First-principles data

Q: What does MS1 give for a neutral vacancy on the Te sublattice (next to 3 Bi and 3 Sb) in trigonal BiSb$_{2}$Te$_{3}$ (P$\bar{3}$m1) (48-atom simulation cell, with respect to the elemental phases) (remark: doubtful: it includes the strain energy of another functional's geometry)?
A: The energy of formation is 1.8 eV.

Q: What does HSE06 give for neutral Mo on the Si site in orthorhombic TiMoSi (Pnma) (24-atom simulation cell, with respect to the elemental phases) (remark: doubtful: it includes the strain energy of another functional's geometry)?
A: The energy of formation is 4.3 eV.

Task: estimate the r2SCAN+SOC result for a neutral vacancy on the Zr sublattice in monoclinic HfZrTaSi$_{6}$ (P2) (36-atom simulation cell, with respect to the elemental phases) (remark: doubtful: it includes the strain energy of another functional's geometry).
Answer: energy of formation 4.5 eV

Task: estimate the LDA result for a neutral H interstitial in CdO (P63mc) (32-atom cell, O-rich) (remark: doubtful: it includes the strain energy of another functional's geometry).
Answer: energy of formation -0.7 eV

Q: What does r2SCAN+SOC give for a neutral vacancy on the Zn sublattice (next to 1 Se and 3 Te) in trigonal CdZn$_{2}$Se$_{2}$Te (P3m1) (24-atom simulation cell, with respect to the elemental phases) (remark: doubtful: it includes the strain energy of another functional's geometry)?
A: The energy of formation is 2.6 eV.

Task: estimate the PBEsol result for a neutral vacancy on the Ba sublattice (site 2 of 2) in 6H-BaFeO$_{3}$ (30-atom simulation cell, with respect to the elemental phases).
Answer: energy of formation 8.0 eV

Q: What does r2SCAN give for a neutral In vacancy (next to 1 As, 2 P and 1 Sb) in In8P6AsSb (Amm2) (32-atom cell, from the pure elements)?
A: The energy of formation is 2.9 eV.

Task: estimate the MACE-MPA-0 (machine-learned potential) result for neutral Si on the Sn site in tetragonal SnSi$_{9}$ (I$\bar{4}$) (40-atom cell, Sn-rich growth conditions).
Answer: energy of formation -0.4 eV

Q: What does r2SCAN give for neutral Ni on the Cu site (next to 6 Cu and 6 Ni) in trigonal Ni$_{2}$Cu$_{7}$ (P$\bar{3}$1m) (27-atom cell, Ni-rich growth conditions)?
A: The energy of formation is 0.1 eV.

Q: What does r2SCAN give for a neutral Hf vacancy in HfZrTi2As2 (I4mm) (30-atom cell, from the pure elements)?
A: The energy of formation is 2.8 eV.

Task: estimate the SCAN result for neutral Zr on the Rh site in tetragonal ZrRhCuSi$_{2}$ (I$\bar{4}$m2) (25-atom simulation cell, with respect to the elemental phases) (remark: doubtful: it includes the strain energy of another functional's geometry).
Answer: energy of formation 2.4 eV

Q: What does r2SCAN+SOC give for a neutral Ag-on-Pt antisite (site 4 of 4) in Pt9AgCu2 (P4/mmm) (48-atom cell, from the pure elements) (remark: doubtful: it includes the strain energy of another functional's geometry)?
A: The energy of formation is 0.3 eV.